formula, system, method, remark, result
gas-phase oxidative addition of CH3OH to RhH(CO)3 to form RhH2(CH3O)(CO)3, -, ωB97X-D3(BJ), -, activation entropy ΔS‡ at 298 K and 1 bar for the singlet pathway from isolated reactants -161.0 J/(mol K); zero-point energy of the singlet transition state relative to the separated reactants -5.5 kJ mol⁻¹
"S-covered 4H-SiC(11-20) (bare starting surface, 3.7 S nm⁻²)", "removal of one surface atom as SiS(g), 1.07 nm² surface cell", RPBE//r2SCAN+rVV10, not checked against measurements; an upper bound, "lowest removal energy found among the sites, with any ligands supplied by the surface 4.56 eV"
bare (111)-oriented platinum surface, "ordered monolayer of the phosphonic acid C8H19O3P (R-PO(OH)2 → RPO3H* + ½ H2, R = octyl)", rev-vdW-DF2, "not checked against measurements; a small difference, which magnifies errors; at one density or more, includes a rearrangement of the surface", "incremental reaction energy per added molecule (3.75 → 4.28 nm⁻², negative if exothermic) -0.9 eV; incremental reaction energy per added molecule (4.28 → 5.00 nm⁻², negative if exothermic) -1.4 eV"
gas-phase dissociative electron attachment e⁻ + MoO2H(iPr-amd) → MoO2H + iPr-amd⁻, "iPr-amd: N,N'-diisopropylacetamidinato", PBE0-D3(BJ)//ωB97X-D3(BJ), not checked against measurements, thermodynamic threshold (T = 0 K) 2.82 eV